Simulation summary

| Formula | Space group | Functional | Result |
|---|---|---|---|
| cubic thallium tantalum sulfide Tl3TaS4 | I-43m | r2SCAN+rVV10 | electron density of states mass 5.1 m_e; effective density of conduction states at 300 K 2.9e+20 per cm³; distance to the next conduction band 0.00 eV; hole mass 1.1 m_e; hole density of states mass 4.2 m_e; effective density of valence states at 300 K 2.2e+20 per cm³ |
| tetragonal intermetallic ZrPt9Zn2 | P4/mmm | r²SCAN | volume 15.3 Å³/atom |